Pd15Zn4Sb (P4/mmm) | r²SCAN | PDOS(EF) of palladium 4d orbitals per eV per atom of Pd: 0.94 | PDOS(EF) of zinc 3d orbitals per eV per atom of Zn: 0.016 | PDOS(EF) of antimony 5s orbitals per eV per atom of Sb: 0.049 | PDOS(EF) of antimony 5p orbitals per eV per atom of Sb: 0.30
Zr₂B (#63) | r²SCAN | K0: 122 GPa
Rb₂DyBiSe₄ (#10) | r2SCAN+rVV10 | density-of-states mass of conduction electrons: 0.48 m_e | effective DOS Nc (T = 300 K): 8.4e+18 per cm³ | CB1–CB2 separation: 0.62 eV | mh: 0.87 m_e | density of states effective mass of holes: 1.7 m_e | hole effective density of states (Nv) at 300 K: 5.7e+19 per cm³
NaLiNb₂Se₄ (#164) | r²SCAN | calculated bandgap: 0.69 eV
LiYb₃Cd₂ (#164) | r²SCAN | mean atomic volume: 26.6 A^3/atom
SrPmAgS₃ (#11) | r²SCAN | E_form: -1.84 eV per atom
Li₂LaCeF₈ (#82) | r2SCAN+U | magnetic moment: 0.08 μB per atom
Tl₂AgMnCl₆ (#87) | r2SCAN+U+rVV10 | PDOS(EF) of thallium 6s orbitals per eV per atom of Tl: 0.00 | PDOS(EF) of thallium 6p orbitals per eV per atom of Tl: 0.001 | PDOS(EF) of silver 4d orbitals per eV per atom of Ag: 0.25 | PDOS(EF) of manganese 3d orbitals per eV per atom of Mn: 0.20 | PDOS(EF) of chlorine 3p orbitals per eV per atom of Cl: 0.11
BAsSe₄ (#82) | r2SCAN+rVV10 | K0: 30 GPa
FeIr₈ (#139) | r²SCAN | per-atom electron population of the occupied Fe(3d) states: 6.5 | centre of gravity of the occupied Fe 3d states with respect to the Fermi energy: -3.57 eV | per-atom electron population of the occupied Ir(5d) states: 7.9 | centre of gravity of the occupied Ir 5d states with respect to the Fermi energy: -3.90 eV
Cu₆Au₂Ge (#10) | r²SCAN | per-atom electron population of the occupied Cu(3d) states: 9.8 | centre of gravity of the occupied Cu 3d states with respect to the Fermi energy: -2.89 eV | per-atom electron population of the occupied Au(5d) states: 9.7 | centre of gravity of the occupied Au 5d states with respect to the Fermi energy: -4.96 eV | per-atom electron population of the occupied Ge(4s) states: 1.6 | centre of gravity of the occupied Ge 4s states with respect to the Fermi energy: -8.92 eV
C₃₄H₂₄F₆MnN₄O₈ (#2) | r2SCAN+rVV10 | average Bader charge of N: -1.33 e | average Bader charge of H: 0.23 e | average Bader charge of Mn: 1.57 e | average Bader charge of C: 0.37 e | average Bader charge of O: -1.26 e | average Bader charge of F: -0.68 e